(10-11)-oriented LuAuIn surface [P-62m] / r²SCAN+rVV10 / surface energy σ: 1.46 J/m^2
Ba5Pd3H2 [C2/m], (010) surface / r2SCAN meta-GGA / surface energy σ: 0.37 J/m^2
Ra2PdAg [Fm-3m], (110) surface / r²SCAN+rVV10 / surface energy σ: 0.56 J/m^2
CsAl7 [R-3m], (0001) surface / DFT (PBE) / surface energy σ: 0.39 J/m^2
(001)-oriented SrPb(OH)4 surface [P2] / r²SCAN+rVV10 / surface energy σ: 0.21 J/m^2
(110)-oriented HfAu2 surface [I4/mmm] / r²SCAN+rVV10 / surface energy σ: 1.50 J/m^2
(01-12)-oriented Bi2O3 surface [P-3m1] / r²SCAN+rVV10 / surface energy σ: 0.44 J/m^2
(001)-oriented LaAu surface [Pnma] / DFT (PBE) / surface energy σ: 0.82 J/m^2
(001)-oriented RaSeS surface [C2/m] / r²SCAN+rVV10 / surface energy σ: 0.21 J/m^2
(101)-oriented LaNiAsO surface [P4/nmm], spin-paired calculation / DFT (PBE) / surface energy σ: 0.71 J/m^2
(110)-oriented Ba2Bi surface [I4/mmm] / r²SCAN+rVV10 / surface energy σ: 0.57 J/m^2
(111)-oriented Pd3SnH surface [Pm-3m] / r²SCAN+rVV10 / surface energy σ: 1.03 J/m^2
(001)-oriented CaAcPtGe surface [Amm2] / r2SCAN meta-GGA / surface energy σ: 0.69 J/m^2
ThRhBC [P4/nmm], (001) surface / r2SCAN meta-GGA / surface energy σ: 1.64 J/m^2
(112)-oriented Bi2NF3 surface [P-4m2] / r²SCAN+rVV10 / surface energy σ: 0.22 J/m^2
(001)-oriented KOs2B2 surface [I4/mmm], alternative termination / r2SCAN meta-GGA / surface energy σ: 0.78 J/m^2